According to r2SCAN, Na2Nb3Cl9 [C2/m] has an electron band mass of 9.20 m0.
At the r2SCAN level, ErWO4Cl [C2/m] shows an electron band mass of 1.40 m0.